At the DD-PBE0 on HSE06 geometries level, titanium replacing hafnium in polar orthorhombic HfO2 (space group Pca21) (charge +2, spin 1, about C1 symmetry, nucleus: Hf with 7 O at 2.02 to 2.28 Å, 2.28 Å from the atom with the most spin) (remark: a lower, rearranged state exists; the electron may be partly the host's own) shows a Voronoi spin population of the atom of -0.010 electrons.

At the hybrid DFT (HSE06) level, vanadium replacing silicon adjacent to fluorine replacing carbon in 4H-SiC (4H polytype, charge +1, spin 3/2, on the hexagonal site of C and the quasi-cubic site of Si, about C1 symmetry, nucleus: V with 3 C at 2.00 to 2.04 Å and 1 F at 2.05 Å, part of the defect and with the most spin) (remark: this charge is never the stable one; a state with opposed spins is lower; the ground state is unsure) shows a Voronoi spin population of the atom of 2.009 electrons, a s-orbital spin population in the atom's PAW sphere of 0.018 electrons, a site-projected net spin of p character (PAW sphere) of 0.018 electrons and a Nd↑ − Nd↓ in the atom's PAW sphere of 1.878 electrons.